Within r2SCAN+D4, bismuth phosphate [P21/m] is found to have a density ρ of 6.30 g/cm^3. As measured, BiPO4 (P21/m) has a density of 6.323 g/cm³. Within r²SCAN, TcRb2O4 [I4/mmm] is found to have a density ρ of 5.01 g/cm^3, a decomposition energy (negative if stable) of 117 meV atom⁻¹ and a cohesive energy of 4.46 eV/atom.